Computed values

Q: What does TM give for the ordered Ga₀.₂Al₀.₈P₀.₈As₀.₂ (010) surface (Cm) (7.8 Å film) (remark: doubtful: it includes the strain energy of another functional's geometry)?
A: The surface energy is 0.95 J/m².

Task: estimate the DFT (LDA) result for the (100) surface of MgAg2Cu (I-4m2) (5.9 Å film) (remark: doubtful: it includes the strain energy of another functional's geometry).
Answer: surface energy 1.28 J/m²

Task: estimate the EAM (force field) result for the Ti₂Fe₃Pt₄ (001) surface (C2/m) (7.7 Å film).
Answer: surface energy 2.47 J/m²

Task: estimate the PET-OMat-S (machine-learned potential) result for the (001) surface of RhGa4 (P-421c) (13.0 Å film).
Answer: surface energy 0.91 J/m²